First-principles data

Calculations on Ni2 Pt3 (space group C2/m) with LDA+SOC yield a density of states N(E) averaged over approximately EF ± 0.2 eV of 1.853 states/eV per atom, a highest spin magnetic moment among all atomic sites of 0.365 Bohr magnetons and a maximum on-site orbital magnetic moment (absolute value) of 0.036 Bohr magnetons.

Calculations on Al2 Ga1 In1 P2 Sb2 (space group P2) with HSE06 yield a volume of 26 Å³ per atom.

With r²SCAN+rVV10, we obtain for S2 Se1 Te1 W2 (space group Cm) (+1% uniaxial strain along [001], other dimensions held) an average nearest-neighbor distance of 2.483 Å, a shortest W–neighbor distance in the first coordination shell of 2.394 Å and a longest W bond length in the first coordination shell of 2.715 Å.

With LDA, we obtain for S2 Te1 Y2 (space group P3̄m1) a calculated minimum direct band gap of 1.754 eV.

Calculations on Ga2 Se1 Te2 (space group Cc) with PBEsol (remark: doubtful) yield an average high-frequency dielectric constant of 9.923 and a directionally averaged long-wavelength refractive index of 3.150.

Calculations on Ba2FeO3 (space group Immm) with PBEsol yield a total magnetic moment per atom of 0.5 μB/atom.

With BEEF-vdW, we obtain for NbWC (space group P3m1) an in-plane ρλ product of 11.42 10⁻¹⁶ Ω m² and a ρλ figure of merit for c-axis transport of 9.572 10⁻¹⁶ Ω m².

Calculations on Mo1 N4 Ta2 W1 (space group Pmm2) with WC (remark: doubtful: it includes the strain energy of another functional's geometry) yield a formation energy per atom of -0.8 eV per atom.